Computed values

Q: What does LDA give for ZrTi2N3 (Immm) (+1% equibiaxial strain in (001), other strain components zero)?
A: The density of states within about 0.2 eV of the Fermi energy is 0.433 states/eV per atom.

Task: estimate the PBEsol result for Ni3Au (Pm-3m).
Answer: density of states within about 0.2 eV of the Fermi energy 1.687 states/eV per atom, mean carrier speed at the Fermi energy 2.185 10⁵ m/s, spin polarization near the Fermi level -77.20 %, G_VRH 79.76 GPa, VRH Young's modulus 212.3 GPa and C11 274.4 GPa

Q: What does rSCAN give for Zr6NiZn (Pm-3)?
A: The density of states within about 0.2 eV of the Fermi energy is 1.201 states/eV per atom.

Q: What does PBE give for CaTaNb2O6 (Amm2) (on the lattice of BaTaNb2O6) (remark: doubtful)?
A: The density of states within about 0.2 eV of the Fermi energy is 0.300 states/eV per atom.

Q: What does PBEsol give for Hf4CN3 (Cmmm) (+1% biaxial strain in the (100) plane)?
A: The density of states within about 0.2 eV of the Fermi energy is 0.250 states/eV per atom, the E_strain is 4.083 meV per atom and the avg. in-plane stress (+ = tension) is 5.547 GPa.

Q: What does rev-vdW-DF2 give for B2 RuHf?
A: The density of states within about 0.2 eV of the Fermi energy is 0.231 states/eV per atom, the mean carrier speed at the Fermi energy is 7.042 10⁵ m/s, the G_VRH is 101.8 GPa, the VRH Young's modulus is 261.9 GPa, the C11 is 392.0 GPa and the C12 is 110.1 GPa.

Q: What does PBE give for ordered WGe0.5Si1.5 (Amm2) (remark: doubtful: the k-mesh, or the interpolation on it, may be too coarse)?
A: The density of states within about 0.2 eV of the Fermi energy is 0.128 states/eV per atom.

Task: estimate the AM05 result for B2 WMo (Pm-3m).
Answer: density of states within about 0.2 eV of the Fermi energy 0.525 states/eV per atom and mean carrier speed at the Fermi energy 6.243 10⁵ m/s